Calculated properties

| Crystal | Space group | Case | Method | Remark | Defect formation energy [eV] |
|---|---|---|---|---|---|
| SrMn4O8 | C2/m | neutral Sr vacancy, Sr-rich | r2SCAN+U | - | 7.89 |
| Sr4PdTl3 | P4/mmm | neutral Pd vacancy, Pd-rich | r2SCAN meta-GGA | - | 0.93 |
| In$_{2}$GaAs$_{3}$ | I$\bar{4}$m2 | neutral In vacancy defect (VIn), In-rich conditions | r2SCAN+rVV10 | ends as As on In's site beside a vacancy of As | 3.00 |
| La2Au4Ga3Al | P-4m2 | neutral Ga vacancy, site 2g at 0 0.5 0.87, Ga-rich | r2SCAN meta-GGA | - | 1.63 |
| CoUS$_{3}$ | Pnma | neutral U vacancy defect (VU), U-rich conditions | r2SCAN meta-GGA | - | 6.64 |
| MgHg$_{3}$S$_{4}$ | P$\bar{4}$3m | neutral Mg vacancy defect (VMg), Mg-rich conditions | r2SCAN+rVV10 | - | 4.96 |
| SrYSi4N7 | P63mc | neutral Sr vacancy, Sr-rich | r2SCAN meta-GGA | - | 6.97 |
| Ba$_{4}$Ir$_{6}$O$_{19}$ | I23 | neutral Ir vacancy defect (VIr), Ir-rich conditions | r2SCAN meta-GGA | - | 4.63 |
| Y3C4 | P4/mnc | neutral Y vacancy, site 16i at 0.1 0.71 0.15, Y-rich | r2SCAN meta-GGA | - | 3.73 |
| Ge$_{2}$ON$_{2}$ | Cmc2$_{1}$ | neutral N vacancy defect (VN), N-rich conditions | r2SCAN meta-GGA | - | 3.12 |
| alumotantite (aluminum orthotantalate) | - | neutral Ta vacancy defect (VTa), Ta-rich conditions | r2SCAN meta-GGA | - | 16.75 |
| Ba$_{6}$Ag$_{3}$Au | P2$_{1}$/m | neutral Ag vacancy defect (VAg), 2e (0.81, 0.25, 0.47), Ag-rich environment | r2SCAN meta-GGA | - | 0.49 |
| Ti$_{4}$C$_{3}$O | Cmmm | neutral Ti vacancy defect (VTi), 4g (0.26, 0, 0), titanium-rich growth | r2SCAN meta-GGA | - | 4.86 |
| Ti$_{3}$TaN$_{4}$ | Pm$\bar{3}$m | neutral Ta vacancy defect (VTa), Ta-rich conditions | r2SCAN meta-GGA | - | 0.89 |
| 3R-AgRhO$_{2}$ | - | neutral Ag vacancy defect (VAg), Ag-rich conditions | r2SCAN meta-GGA | - | 0.87 |
| B2 YMg | - | neutral Y vacancy defect (VY), Y-rich conditions | r2SCAN meta-GGA | - | 1.96 |